First-principles data

fluorinated monoclinic HfO2(001) surface with 7.6 bridging F atoms per nm², S atom (bonded to 2 H, and to Hf of the surface; donating an H bond to O) of intact adsorbed H2S, surface coverage 0.95 nm⁻²; HSE06 ΔSCF on r2SCAN+rVV10 geometries (remark: not checked against measurements; one of several forms of this termination; the surface is metastable, as it has a lower form); S 2p3/2 XPS peak shift in binding energy, referenced to S with 2 bonded H neighbours in H2S vapour -0.27 eV